r²SCAN gives the (170) surface of LuPdGa2 (Cmcm) a surface energy of 1.47 J/m2. r²SCAN gives the (1 0 0) facet of BiO4Sc (I41md) a surface energy of 1.02 J/m2. r²SCAN gives the (11-26) surface of TbHf2Co9 (R-3m) a work function of 4.02 eV. r²SCAN gives the (311) surface of Sc5Se2 (C2/c) a surface energy of 1.05 J/m2. QSGW with the vertex predicts that zinc-blende BeS (F-43m) has a band gap by QSGW with the vertex of 4.97 eV and a least direct gap by QSGW with the vertex of 7.59 eV. Experiment gives it a band gap of 5.5 eV. r²SCAN gives La2WO6 (Pmn21) a net magnetic moment of 0.00 μB/atom. r²SCAN predicts that the (100) surface of γ′-Ni3Al (Pm-3m) has a surface energy of 2.46 J/m2. PBEsol gives B2Ir3 (Fdd2) a shear modulus of 83 GPa and a Young's modulus of 228 GPa.